According to harmonic transition-state theory on rev-vdW-DF2, the loss of one H atom from adsorbed CH₃CH(CH₃)OH to the Ru(0001) surface, leaving CH₃CH(CH₂)OH* and H*, at a CH₃ precoverage of 5.9 per nm² (slab cell with a surface area of 1.02 nm²) (remark: this method missed its lab check on clean surfaces' barriers; may be too fast, as any rise to the separated fragments isn't counted) has a log10 of the forward rate coefficient in s⁻¹ at 200 °C of 3.7, a log10 of the forward rate coefficient in s⁻¹ at 300 °C of 5.2 and a log10 of the forward rate coefficient in s⁻¹ at 400 °C of 6.2.
At the harmonic transition-state theory on rev-vdW-DF2 level, (CH₃)₂NNH₂* → CH₃N(CH₂)NH₂* + H* on Rh(111) precovered with 9.9 F/nm² (slab cell with a surface area of 1.01 nm²) (remark: this method missed its lab check on clean surfaces' barriers; may be too fast, as any rise to the separated fragments isn't counted) shows a log10 of the forward rate coefficient in s⁻¹ at 200 °C of 9.3, a log10 of the forward rate coefficient in s⁻¹ at 300 °C of 9.8 and a log10 of the forward rate coefficient in s⁻¹ at 400 °C of 10.2.
At the harmonic transition-state theory on r²SCAN+rVV10//rev-vdW-DF2 level, the conversion of adsorbed Ir(chd) into adsorbed Ir(cyclo[CH₂CHCHCHCHCH]) plus adsorbed H on iridium (100) (chd: 1,3-cyclohexadiene) (remark: the same calculation in rev-vdW-DF2 missed its lab check on barriers) shows a log10 of the forward rate coefficient in s⁻¹ at 200 °C of 9.7, a log10 of the forward rate coefficient in s⁻¹ at 300 °C of 10.0, a log10 of the forward rate coefficient in s⁻¹ at 400 °C of 10.2 and a log10 of the backward rate constant in site⁻¹ s⁻¹ at 300 °C and unit coverages of 4.6.
According to harmonic transition-state theory on optB88-vdW//rev-vdW-DF2, the reaction AlCl3* → AlCl2* + Cl* on Mo(110) (remark: the same calculation in rev-vdW-DF2 missed its lab check on barriers; it probably has a faster way to split; no saddle, as the path falls straight to the products; further bonds break past the saddle) has a log10 of the forward rate coefficient in s⁻¹ at 200 °C of 9.8, a log10 of the forward rate coefficient in s⁻¹ at 300 °C of 10.2, a log10 of the forward rate coefficient in s⁻¹ at 400 °C of 10.4, a log10 of the backward rate constant in site⁻¹ s⁻¹ at 300 °C and unit coverages of 6.7 and a common logarithm of the reaction probability per molecule striking the surface from the gas at 300 °C of 0.0.